Computed values

Compound, Space group, Case, Method, Remark, Result
Y-Ir compound Y6Ir5, Immm, -, r2SCAN, -, formation energy -0.7 eV/atom
LiGe3AsTe5, R3m, (21-310) surface, r²SCAN+rVV10, -, semilocal electron affinity 4.03 eV; semilocal ionisation energy 4.67 eV
yttrium hafnium nitride (YHf4N6), Cmcm, (130)-oriented surface, "PET-MAD, on structures that it relaxed and DFT didn't", "on (130), O next to Y, H to N and Y", "barrier to splitting adsorbed H2O by a learned potential, which relaxed the structures 0.00 eV; transition-state energy for splitting H2O by a learned potential, which relaxed the structures -1.08 eV"
platinum gold sulfide (Pt31AuS32), Immm, (112)-oriented surface, r2SCAN, -, surface energy 1.2 J/m2
Li2WO4-IV, C2/c, (100) surface, RPBE, relaxed again to a volume 9% larger than its try's, adsorption energy of H by RPBE 1.16 eV
rubidium neodymium copper sulfide (RbNd2CuS4), Cmcm, -, r²SCAN+rVV10, -, depth of the self-trapped hole's level 0.36 eV; hole self-trapping energy 0.08 eV
Zn2TeO5, C2/c, -, HSE06, -, calculated least direct gap 3.27 eV; calculated band gap with spin-orbit coupling 3.11 eV
calcium molybdenum nitride (CaMoN2), P63/mmc, spin polarisation off, r2SCAN, -, volume 11 Å³/atom
iridium fluoride (IrF3), R-3c, -, G0W0 from r²SCAN, -, calculated band gap by G0W0 3.51 eV
Ga2MgGeN4, Pmn21, -, "the study of doping limits (r²SCAN, against HSE06's band edges)", -, p-type doping limit above the valence-band top 1.59 eV; n-type doping limit below the conduction-band bottom 1.01 eV
InGeTe2, R-3m, (10-11) surface, r2SCAN, -, work function 4.3 eV
scandium titanium oxide (Sc2Ti2O7), C2/m, -, r2SCAN, -, formation energy -3.5 eV/atom